compound & case & theory & result \\
\hline
Pt-In compound Pt$_{4}$In & (100) thin film, ≈9-Å-thick layer, film plane {310} in the underlying cubic frame, outermost Pt exchanged for Ni & TM & density of states within about 0.2 eV of the Fermi level 0.779 states/eV per atom; spin polarisation near the Fermi level -21.36 %; largest spin moment on one atom 0.910 μB \\
B20 iron monosilicide & Ti dopant on a Fe site (Ti$_\text{Fe}$), x_Ti = 6.25% & PBEsol+DMFT & largest lasting moment of a d shell in the paramagnet 0.495 μB; largest instantaneous moment of a d shell 1.685 μB \\